Sm4Al2O9 [P21/c], temperature: 300; r2SCAN; Γ_4ph/Γ_total of heat-carrying phonons at 300 K (r2SCAN, BTE): 18.1 %; r2SCAN BTE mean free path Λ_50 at 50% thermal conductivity accumulation at 300 K: 31.7 nm
Ca2ZnSiTe [P63/mmc], temperature: 300; r2SCAN; Γ_4ph/Γ_total of heat-carrying phonons at 300 K (r2SCAN, BTE): 6.3 %; r2SCAN BTE mean free path Λ_50 at 50% thermal conductivity accumulation at 300 K: 31.6 nm
BaSr3In6Ga2Ge15 [R3], temperature: 300; r2SCAN; Γ_4ph/Γ_total of heat-carrying phonons at 300 K (r2SCAN, BTE): 9.8 %; r2SCAN BTE mean free path Λ_50 at 50% thermal conductivity accumulation at 300 K: 17.5 nm
Ta2V4O9 [P-3c1], temperature: 300; r2SCAN; Γ_4ph/Γ_total of heat-carrying phonons at 300 K (r2SCAN, BTE): 4.7 %; r2SCAN BTE mean free path Λ_50 at 50% thermal conductivity accumulation at 300 K: 111.6 nm
Cu2MnS2 [C2], temperature: 300; r2SCAN; Γ_4ph/Γ_total of heat-carrying phonons at 300 K (r2SCAN, BTE): 20.4 %; r2SCAN BTE mean free path Λ_50 at 50% thermal conductivity accumulation at 300 K: 23.8 nm
ScTa3S6 [P63/mcm], temperature: 300; r2SCAN; Γ_4ph/Γ_total of heat-carrying phonons at 300 K (r2SCAN, BTE): 3.1 %; r2SCAN BTE mean free path Λ_50 at 50% thermal conductivity accumulation at 300 K: 134.2 nm
CdSnIrO6 [P312], temperature: 300; r2SCAN; Γ_4ph/Γ_total of heat-carrying phonons at 300 K (r2SCAN, BTE): 8.4 %; r2SCAN BTE mean free path Λ_50 at 50% thermal conductivity accumulation at 300 K: 43.9 nm; increase in κ_L from natural abundance to isotopically pure at 300 K in r2SCAN: 1.2 %
ZnCoS2 [P-4m2], temperature: 300; r2SCAN; Γ_4ph/Γ_total of heat-carrying phonons at 300 K (r2SCAN, BTE): 19.9 %; r2SCAN BTE mean free path Λ_50 at 50% thermal conductivity accumulation at 300 K: 440.4 nm